Computed values

r²SCAN predicts that CaGa2 in Imma has a mass density of 4.74 g/cc, an energy above the convex hull of competing phases of 22 meV/atom, a cohesive energy (E_coh) of 3.17 eV atom⁻¹ and a DOS(E_F) of 0.26 per eV per atom.
r2SCAN+rVV10 gives Al4CaO7 in C2/c a mass density of 2.92 g/cc, an energy above the convex hull of competing phases of 29 meV/atom and a cohesive energy (E_coh) of 6.44 eV atom⁻¹. When Al4CaO7 (C2/c) is measured, the density is 2.91 g/cm³ (293 K).
r²SCAN gives Co2NbSi2 in I4/mmm a mass density of 7.05 g/cc, an energy above the convex hull of competing phases of 121 meV/atom, a cohesive energy (E_coh) of 5.53 eV atom⁻¹ and a DOS(E_F) of 0.43 per eV per atom.
GGA-PBEsol predicts that Ni4ScP2 in P42/mnm has a mass density of 6.84 g/cc and a DOS(E_F) of 0.67 per eV per atom.
r²SCAN gives SnTh2Po in R3m a mass density of 9.64 g/cc, an energy above the convex hull of competing phases of 43 meV/atom, a cohesive energy (E_coh) of 5.10 eV atom⁻¹ and a DOS(E_F) of 0.34 per eV per atom.
r²SCAN gives NbThB4 in Cmmm a mass density of 8.63 g/cc, a cohesive energy (E_coh) of 6.85 eV atom⁻¹ and a DOS(E_F) of 0.264 per eV per atom.
r2SCAN+D4 gives NbCu2Cl7 in P1 a mass density of 3.40 g/cc.
r²SCAN predicts that Yb2TlPb2 in Cmmm has a mass density of 11.40 g/cc, an energy above the convex hull of competing phases of 2 meV/atom, a cohesive energy (E_coh) of 2.87 eV atom⁻¹ and a DOS(E_F) of 0.64 per eV per atom.
r2SCAN+rVV10 gives RbTl2Cr3O12 in C2/m a mass density of 4.79 g/cc.
r²SCAN gives Sn2Na in P6/mmm a mass density of 5.52 g/cc, an energy above the convex hull of competing phases of 45 meV/atom, a cohesive energy (E_coh) of 2.69 eV atom⁻¹ and a DOS(E_F) of 0.33 per eV per atom.
r²SCAN predicts that Ge2C in P42/ncm has a mass density of 5.49 g/cc, an energy above the convex hull of competing phases of 399 meV/atom and a cohesive energy (E_coh) of 4.73 eV atom⁻¹.
r2SCAN+rVV10 gives LuAgS2 in I41md a mass density of 6.97 g/cc, an energy above the convex hull of competing phases of 17 meV/atom and a cohesive energy (E_coh) of 4.98 eV atom⁻¹.
r2SCAN+rVV10 gives brucite MgO2H2 a mass density of 2.48 g/cc and an energy above the convex hull of competing phases of -20 meV/atom. In the lab, it shows a density of 2.4 g/cm³ (brucite).
r²SCAN gives Ni3Si5P in P3m1 a mass density of 4.84 g/cc, an energy above the convex hull of competing phases of 96 meV/atom, a cohesive energy (E_coh) of 4.80 eV atom⁻¹ and a DOS(E_F) of 0.31 per eV per atom.
r2SCAN+rVV10 gives In3TaSe4 in I-43m a mass density of 5.93 g/cc, an energy above the convex hull of competing phases of 168 meV/atom and a cohesive energy (E_coh) of 3.92 eV atom⁻¹.
r²SCAN gives Sn3Li in R-3m a mass density of 5.05 g/cc, an energy above the convex hull of competing phases of 50 meV/atom, a cohesive energy (E_coh) of 2.92 eV atom⁻¹ and a DOS(E_F) of 0.06 per eV per atom.
r²SCAN gives PaNaN2 in I41/amd a mass density of 7.88 g/cc and a cohesive energy (E_coh) of 5.68 eV atom⁻¹.
r²SCAN predicts that TlAs in P-3m1 has a mass density of 8.52 g/cc, a cohesive energy (E_coh) of 2.42 eV atom⁻¹ and a DOS(E_F) of 0.553 per eV per atom.
r²SCAN gives K2LiCaAu in P4/nmm a mass density of 2.59 g/cc, an energy above the convex hull of competing phases of 27 meV/atom, a cohesive energy (E_coh) of 2.11 eV atom⁻¹ and a DOS(E_F) of 0.57 per eV per atom.
GGA-PBEsol gives Bi2AgZr6 in P-62m a mass density of 8.84 g/cc and a DOS(E_F) of 0.83 per eV per atom.
r2SCAN+U gives CoAsO4 in I41md a mass density of 6.12 g/cc.
r2SCAN+rVV10 predicts that TlCuS in P4/nmm has a mass density of 8.11 g/cc, an energy above the convex hull of competing phases of 19 meV/atom and a cohesive energy (E_coh) of 3.52 eV atom⁻¹.
r2SCAN+rVV10 gives Ca2BCF3 in P4/nbm a mass density of 3.11 g/cc, an energy above the convex hull of competing phases of 4 meV/atom and a cohesive energy (E_coh) of 5.93 eV atom⁻¹.
r²SCAN gives BaGeTeS in Pmn21 a mass density of 5.05 g/cc, an energy above the convex hull of competing phases of 165 meV/atom and a cohesive energy (E_coh) of 3.95 eV atom⁻¹.